Simulation summary

- In3AlAs4 in P-43m: DFT-r2SCAN lattice thermal conductivity along a at 300 K by the Boltzmann equation in r2SCAN 17.45 W/(m K), lattice thermal conductivity along b at 300 K by the Boltzmann equation in r2SCAN 17.45 W/(m K), lattice thermal conductivity along c at 300 K by the Boltzmann equation in r2SCAN 17.45 W/(m K), free path beyond which half of the heat is carried at 300 K by the Boltzmann equation in r2SCAN 259.6 nm, mean lattice thermal conductivity with one isotope of each element at 300 K by the Boltzmann equation in r2SCAN 17.47 W/(m K), share of the heat-carrying phonons' scattering that is by four-phonon collisions at 300 K by the Boltzmann equation in r2SCAN 13.5 %
- Zn5In2S8 in I-4m2: DFT-r2SCAN lattice thermal conductivity along a at 300 K by the Boltzmann equation in r2SCAN 9.65 W/(m K), lattice thermal conductivity along b at 300 K by the Boltzmann equation in r2SCAN 9.65 W/(m K), lattice thermal conductivity along c at 300 K by the Boltzmann equation in r2SCAN 10.39 W/(m K), free path beyond which half of the heat is carried at 300 K by the Boltzmann equation in r2SCAN 153.1 nm, mean lattice thermal conductivity with one isotope of each element at 300 K by the Boltzmann equation in r2SCAN 10.09 W/(m K), share of the heat-carrying phonons' scattering that is by four-phonon collisions at 300 K by the Boltzmann equation in r2SCAN 10.5 %